Computed values

1. W3Gd2O12 (#198): HSE06, of the electrons alone, at long wavelengths refractive index 1.572, Δn 0.000
2. Al16SiAs15 (#217): r2SCAN, quasi-harmonic to first order average linear CTE at 300 K (r2SCAN) 4.5 ppm/K, average linear thermal expansion coefficient from 300 to 1000 K calculated with r2SCAN 5.3 ppm/K, thermodynamic Gruneisen parameter γ_th at T = 300 K from the r2SCAN meta-GGA 0.62, r2SCAN thermal pressure coefficient at 300 K 0.99 MPa/K
3. ZnBe2Se3 (P3m1): r2SCAN modulus of elasticity in shear 44 GPa, E-modulus 110 GPa
4. NbLiO2F2 (#7): r2SCANh ΔE_f -3.10 eV per atom